First-principles data

H12CuSnN2O6 (P-1) (+1.5% biaxial strain in the (100) plane) was studied in r2SCAN+D3(BJ) (remark: doubtful), where its harmonic average of the effective mass of holes over crystal directions equals 2.927 m₀.